Computed values

Compound, Space group, Case, measured, Theory, Result
(100) nickel monosilicide surface, Pmmn, 5.9 Å thick layer, NiSi (Pnma): work function = 4.82 eV, DFT (PBEsol), work function 5.0 eV
MoW₃Se₄Te₄, Pm, "neutral antisite Mo on the W sublattice (Mo_W) (next to 2 Se, 4 Te and 2 W), vs. pure elements, 24 atoms/cell", -, rev-vdW-DF2, ΔEf -0.5 eV
MgCd4HgSeS5, Cm, -, -, SevenNet-0 (machine-learned potential), average volume per atom 27 Å³ per atom
GaInSSe, P3m1, "Zn atom occupying a Ga lattice site (Zn_Ga) (next to 1 Ga and 3 S), substitution level 1/8", -, PBE+D3(BJ), cell length a 3.828 Å; unit-cell edge length c 15.87 Å; average distance from the dopant site to its 4 nearest neighbors 2.409 Å; volume change per atom -0.837 %